Calculated properties

[DFT-HSE06] AgHg2ScSe3S (space group Cm): calculated minimum direct band gap = 1.647 eV, direction-averaged hole mass mh (harmonic mean) = 0.659 mₑ
[GW (G0W0 from r2SCAN)] orthorhombic Au3NbSe2Te2 (space group Cmm2): calculated minimum direct band gap = 1.817 eV
[DFT-HSE06] orthorhombic CdB2O4 (space group Cccm), uniaxial strain ∥ [100]: +1.6%, transverse dimensions constant: calculated minimum direct band gap = 4.896 eV
[GW (G0W0 from PBEsol)] orthorhombic SbF3 (space group Ama2), P = 2 GPa: calculated minimum direct band gap = 7.232 eV
[HISS] NaIn3P2Te2 (space group P-4m2), -2% biaxial strain in the (001) plane: calculated minimum direct band gap = 1.634 eV, strain energy = 5.622 meV per atom, ⟨σ∥⟩ (tension positive) = -1.499 GPa
[optB86b-vdW] monoclinic BiSb3S6 (space group Cm), P = 1 GPa: calculated minimum direct band gap = 0.455 eV
[DFT-HSE06] GeClBr (space group Pnma), on the lattice of GeClI: calculated minimum direct band gap = 3.477 eV
[r2SCAN0] antiperovskite Ca3SnO (space group Pm-3m), +0.75% biaxial strain in the (110) plane: calculated minimum direct band gap = 1.219 eV, strain energy = 1.178 meV per atom, ⟨σ∥⟩ (tension positive) = 1.116 GPa